Formula & Symmetry & Method & Remark & Result & experiment \\
\hline
α-Dy$_{2}$S$_{3}$ & - & hybrid DFT (HSE06) & 4f levels left out & theoretical minimum direct energy gap 1.51 eV & band gap = 1.77 eV (orthorhombic) \\
LaPa$_{3}$As$_{4}$ & Pm$\bar{3}$m, cubic & DFT (r2SCAN) & - & largest atomic magnetic moment 0.20 μ_B; saturation magnetization 0.04 T; abs((N_↑ − N_↓)/(N_↑ + N_↓)) at E$_{F}$ 9 %; E(lowest non-FM order) − E(FM) 0.4 meV per magnetic atom & - \\
NpO$_{3}$F & Cmcm, orthorhombic & r2SCAN+rVV10 & - & net magnetization 0.00 μ_B/atom & - \\
Y$_{2}$In & P6$_{3}$/mmc, hexagonal & DFT-PBE & - & crystal density 5.68 g/cm3; E$_{compound}$ − E$_{competing}$ phases -3 meV per atom; cohesion energy 3.96 eV/atom; density of states at the Fermi level 1.32 per eV per atom & - \\
CuAlSiTe$_{4}$ & I$\bar{4}$, tetragonal & r2SCAN+rVV10 & - & atomic volume 28.5 Å^3/atom & - \\
Ir$_{3}$Te$_{6}$Se$_{2}$ & R$\bar{3}$, rhombohedral & DFT (r2SCAN) & - & formation energy -0.23 eV/atom & - \\
CeRh$_{2}$Ir & P4/mmm, tetragonal & DFT-PBE & - & atomic volume 16.8 Å^3/atom & - \\
Hf2Ti5Al13 & Pmm2 & DFT (r2SCAN) & the magnetic order is undecided & largest atomic magnetic moment 0.23 μ_B; saturation magnetization 0.00 T; abs((N_↑ − N_↓)/(N_↑ + N_↓)) at E$_{F}$ 0.0 %; E(lowest non-FM order) − E(FM) -1 meV per magnetic atom & - \\
10^18.5 cm⁻³ Mg-doped GaAs from growth at 600 °C and anion share 0.5 & - & our DFT code (r2SCAN) & - & log₁₀ of the hole density in cm⁻³ 18.50; decimal logarithm of the solubility in atoms per cubic centimetre 18.87; μ − μ$_{sat}$ -0.128 eV & - \\
glaserite-type K$_{3}$TmV$_{2}$O$_{8}$ & - & hybrid DFT (HSE06) & 4f levels left out & theoretical band gap E$_{g}$ 4.98 eV & - \\
(100)-oriented AcBO$_{3}$ surface & P2$_{1}$/m, monoclinic & r2SCAN+rVV10 & - & surface energy γ 0.94 J m⁻² & - \\
Li$_{2}$MgO$_{2}$ & P$\bar{3}$m1, trigonal & DFT (r2SCAN) & - & crystal density 2.77 g/cm3; E$_{compound}$ − E$_{competing}$ phases 29 meV per atom; cohesion energy 4.46 eV/atom & - \\
phosphorus-doped ZnTe with a dopant concentration of 10^17.25 cm⁻³, annealed at 400 °C after growth at 1000 °C, an anion share of 0.75 and a hydrogen partial pressure of 10^0 bar & - & VASP (PBEsol with hybrid band edges) & in holes, at the solubility limit & doping limit in cm⁻³ (log10) 18.95 & - \\
TbAl$_{2}$ & P6/mmm, hexagonal & DFT (r2SCAN) & - & atomic volume 21.0 Å^3/atom & - \\
TiC metal gate on 1.8 nm of HfO$_{2}$ over a 0.7 nm SiO$_{2}$ interfacial layer (2 N introduced into the oxygen plane, 4 Al into the contact plane, 2 B into the second plane) & - & VASP (PBE) & - & threshold voltage V$_{th}$ -0.447 V; log₁₀ J$_{g}$ -0.748 A/cm²; channel charge per unit area 18.9 10¹²/cm²; WF_eff 3.76 eV & - \\
10^19 cm⁻³ Nb-doped MoTe$_{2}$ from growth at 700 °C and anion share 0.7 & - & our DFT code (r2SCAN) & - & log₁₀ of the hole density in cm⁻³ 18.78; acceptor depth 0.0649 eV; μ − μ$_{sat}$ -0.639 eV & - \\